Calculated properties

r²SCAN gives ordered Si0.5Ge0.25Sn0.25 (space group Fmm2) (under 3 GPa pressure) a lattice constant a of 4.004 Å, a lattice constant b of 9.542 Å, a lattice constant c of 10.21 Å, a density of 4.216 g/cm³, a mean distance to the nearest neighbour of 2.414 Å and a shortest distance from Sn to its first shell of neighbours of 2.557 Å.
r²SCAN predicts that Ni2PtSi2 (space group P4/mbm) has a lattice constant a of 6.461 Å, a lattice constant c of 2.895 Å, a density of 10.13 g/cm³ and a mean distance to the nearest neighbour of 2.374 Å.
r²SCAN gives GaAlP2 (space group R3m) (+0.75% biaxial strain in the (0001) plane) a lattice constant a of 3.891 Å, a lattice constant c of 18.85 Å, a density of 3.197 g/cm³, a mean distance to the nearest neighbour of 2.368 Å, a shortest distance from Ga to its first shell of neighbours of 2.368 Å and a longest distance from Ga to its first shell of neighbours of 2.379 Å.
HSE06 gives Al5Sb3Se3 (space group Pmm2) a lattice constant a of 4.164 Å, a lattice constant b of 12.46 Å, a lattice constant c of 6.031 Å, a density of 3.910 g/cm³ and a mean distance to the nearest neighbour of 2.471 Å.